Calculations on [Ce(C2F3O2)(H2O)8]²⁺ in aqueous solution (tricapped trigonal prismatic, doublet, ligand bound by 1 carboxyl O; ligand, in any protonation state: trifluoroacetate) with ωB97M-V/SMD//B3LYP-D4 with no outer waters yield a Ce charge in Knizia's intrinsic atomic orbital scheme of 1.49 e, an intrinsic atomic orbital charge on the trifluoroacetate ligand of -0.72 e, a mean IAO charge of the aqua ligands of 0.15 e, a charge of the most positive hydrogen atom in the intrinsic atomic orbital basis of 0.428 e and a spin density condensed to the cerium atom of 1.01.